DFT-r2SCAN gives C at the [1-10]-tilt Σ11 (113) symmetric grain boundary in fcc Cu (at interstitial sites, 3.14 atoms nm⁻² of solute) a shortest C-Cu distance of 1.97 Å, a Bader charge of the C solute of -1.02 e and an expansion normal to the boundary, relative to the clean one of 0.08 Å.